DFT (r2SCAN) predicts that Ba2Cu2SeSF2 [P4mm] has a volume of 20 Å³/atom.

PBEsol + SOC gives Zr6PtSb2 [P-62m, #189] a plasma energy (a) of 1.9 eV and a plasma energy (c) of 4.9 eV.

DFT (r2SCAN) predicts that stannite Ag2ZnSnS4 (remark: signs depend on the cell's orientation) has a piezoelectric strain coefficient (d14) of 11.1 pC/N and a piezoelectric strain coefficient (d36) of 6.3 pC/N.

r²SCAN and HSE06 predicts that AgAuF7 [Pnma, #62] (remark: has imaginary modes) has a highest polar longitudinal frequency of 666 cm-1.